Simulation summary

| compound | symmetry | case | functional | remark | result |
|---|---|---|---|---|---|
| NaSrPd4 intermetallic | Cmmm, orthorhombic | H interstitial | DFT (LDA) | - | binding energy for single-H insertion 0.50 eV; volume change on inserting one H atom 4.1 Å^3; change in the cell's net magnetic moment due to a single hydrogen interstitial 0.00 μB |
| vacancy-ordered double perovskite Cs2SnBr6 | Fm-3m | - | DFT-r2SCAN | - | conduction-band density of states effective mass 0.37 mₑ; minimum directional electron effective mass 0.39 mₑ; maximum directional electron effective mass 0.39 mₑ; vertical energy gap from the conduction band edge to the next band up 4.22 eV; m*_DOS,h 6.44 mₑ; effective hole mass mh* along the direction of smallest mass 1.73 mₑ |
| bismuth scandium oxide BiScO3 | R-3, rhombohedral | - | DFT-r2SCAN | - | magnetization M 0.00 μB per atom |
| CeCo4B4-type DyRh4B4 | - | - | DFT-r2SCAN | 4f moments left out | magnetization M 0.00 μB per atom |